Calculated properties

When In2AlNP2 (Imm2) is calculated with HSEsol, the computed band-gap energy is 0.66 eV.